Na6SbBi (P-6m2), uniaxially strained by +1% along [1-100], zero transverse strain | LDA | strain-induced change in total energy 0.393 meV per atom | uniaxial normal stress (compression negative) 0.419 GPa
19H-SiC, +1% biaxial strain parallel to (10-10), zero out-of-plane strain | r²SCAN | strain-induced change in total energy 3.727 meV per atom | average of the two in-plane principal stresses (tension taken as positive) 5.777 GPa
ordered In0.4Ga0.6As (C2), ε_[100] = -2.4%, uniaxial | SevenNet-l3i5 (machine-learned potential) | strain-induced change in total energy 3.076 meV per atom | uniaxial normal stress (compression negative) -1.546 GPa
ordered Mg0.2Zn0.8O (R3m), -1.5% isotropic strain within the (0001) plane | rigid-ion Morse (force field) | strain-induced change in total energy 4.154 meV per atom | average of the two in-plane principal stresses (tension taken as positive) -3.835 GPa
Zn17Lu2 (R-3m), +2.4% isotropic strain within the (0001) plane | PET-OMAD-S (machine-learned potential) | strain-induced change in total energy 8.865 meV per atom | average of the two in-plane principal stresses (tension taken as positive) 3.774 GPa
hcp Al, -1% isotropic strain within the (0001) plane | rVV10 (remark: doubtful) | strain-induced change in total energy 0.793 meV per atom
CaSrNCl (R3m), +3.6% isotropic strain within the (0001) plane | PET-OMAD-S (machine-learned potential) | strain-induced change in total energy 19.15 meV per atom | average of the two in-plane principal stresses (tension taken as positive) 4.033 GPa
PbAg4SrO4 (C2), -3% isotropic strain within the (010) plane | MACE-MPA-0 (machine-learned potential) | strain-induced change in total energy 7.883 meV per atom | average of the two in-plane principal stresses (tension taken as positive) -2.174 GPa
ordered K0.5Na0.5I (R-3m), -1.5% isotropic strain within the (0001) plane | RPBE | strain-induced change in total energy 1.215 meV per atom | average of the two in-plane principal stresses (tension taken as positive) -0.287 GPa
MoW3TeSe7 (Pm), -1.5% isotropic strain within the (001) plane | GFN1-xTB (tight binding) (remark: doubtful: it relaxed to a cell whose proportions differ from the given one's by over 8%) | strain-induced change in total energy 4.342 meV per atom | average of the two in-plane principal stresses (tension taken as positive) -2.251 GPa
SnCO4 (Cc), +2% biaxial strain in the (001) plane | PBEsol | strain-induced change in total energy 2.531 meV per atom | average of the two in-plane principal stresses (tension taken as positive) 2.041 GPa
α-PbO, +2.25% isotropic strain within the (001) plane | LDA | strain-induced change in total energy 7.784 meV per atom | average of the two in-plane principal stresses (tension taken as positive) 2.850 GPa
YScInN3 (C2/m), +2.25% shear strain between [010] and [001] | SevenNet-0 (machine-learned potential) | strain-induced change in total energy 1.836 meV per atom | τ 1.985 GPa
LiH (Fm-3m), -2.4% biaxial strain in the (111) plane | PBEsol | strain-induced change in total energy 3.127 meV per atom | average of the two in-plane principal stresses (tension taken as positive) -2.781 GPa
PdNi (P-3m1), ε_[11-20] = -0.5%, uniaxial | CHGNet 0.3.0 (machine-learned potential) | strain-induced change in total energy 0.122 meV per atom | uniaxial normal stress (compression negative) -0.643 GPa
IrCaO3 (Cmcm), +0.8% isotropic strain within the (001) plane | SevenNet-l3i5 (machine-learned potential) | strain-induced change in total energy 1.406 meV per atom | average of the two in-plane principal stresses (tension taken as positive) 2.376 GPa
Zn3MgS2Se2 (Pm), +1.2% shear deformation between [001] and [100] | RPBE | strain-induced change in total energy 0.204 meV per atom | τ 0.222 GPa
Ca2BaF6 (P-3m1), +1.6% biaxial strain parallel to (0001), zero out-of-plane strain | PBEsol | strain-induced change in total energy 2.717 meV per atom | average of the two in-plane principal stresses (tension taken as positive) 2.333 GPa
NbTa2HfO8 (Imm2), ε_[010] = -1%, uniaxial | MACE-MPA-0 (machine-learned potential) | strain-induced change in total energy 1.127 meV per atom | uniaxial normal stress (compression negative) -2.900 GPa
TiZrMn2O6 (R3), +2.4% isotropic strain within the (0001) plane | MACE-MPA-0 (machine-learned potential) (remark: not the ground state) | strain-induced change in total energy 13.57 meV per atom | average of the two in-plane principal stresses (tension taken as positive) 7.380 GPa
ZrBr3 (P6_3/mcm), +1.6% isotropic strain within the (11-20) plane | PBE+D3(BJ) | strain-induced change in total energy 2.495 meV per atom | average of the two in-plane principal stresses (tension taken as positive) 0.781 GPa
PbGe2C (P3m1), -2% biaxial strain in the (0001) plane | rev-vdW-DF2 (remark: doubtful) | strain-induced change in total energy 10.45 meV per atom
Zr4InAlN2 (P-6m2), +2% biaxial strain in the (0001) plane | PET-OMAD-S (machine-learned potential) | strain-induced change in total energy 9.781 meV per atom | average of the two in-plane principal stresses (tension taken as positive) 4.582 GPa
NiVSi (F-43m), +3.38% shear deformation between [001] and [110] | SevenNet-l3i5 (machine-learned potential) | strain-induced change in total energy 2.913 meV per atom | τ 2.029 GPa
NiIrSi2 (Pmn2_1), -1.5% isotropic strain within the (001) plane | PET-OMAD-S (machine-learned potential) | strain-induced change in total energy 6.122 meV per atom | average of the two in-plane principal stresses (tension taken as positive) -5.081 GPa
RhHfGe (P-62m), -1% isotropic strain within the (0001) plane | SevenNet-0 (machine-learned potential) | strain-induced change in total energy 1.403 meV per atom | average of the two in-plane principal stresses (tension taken as positive) -1.411 GPa
InCo4Fe2Sb (R-3m), +6.75% shear deformation between [11-20] and [1-100] | MACE-MPA-0 (machine-learned potential) | strain-induced change in total energy 15.57 meV per atom | τ 5.545 GPa
w-BN (P63mc), -3% uniaxial strain along [11-20] | PET-OMAD-S (machine-learned potential) | strain-induced change in total energy 14.73 meV per atom | uniaxial normal stress (compression negative) -27.42 GPa
SnSi2C3 (P3m1), -2% isotropic strain within the (0001) plane | PBE | strain-induced change in total energy 13.71 meV per atom | average of the two in-plane principal stresses (tension taken as positive) -8.886 GPa
ordered CsCl0.5Br0.5 (P4mm), -1% isotropic strain within the (001) plane | PET-OMAD-S (machine-learned potential) | strain-induced change in total energy 0.843 meV per atom | average of the two in-plane principal stresses (tension taken as positive) -0.381 GPa
TiSn2Se6, sheet, +3% uniaxial strain along a shortest lattice vector | PET-OMat-S+D3(BJ) (machine-learned potential) | strain-induced change in total energy 5.789 meV per atom | 2D uniaxial stress σ (positive in tension) 1.484 N/m
ordered NiSi0.25Ge0.75 (Pm), +1% isotropic strain within the (100) plane | PBEsol (remark: doubtful) | strain-induced change in total energy 1.868 meV per atom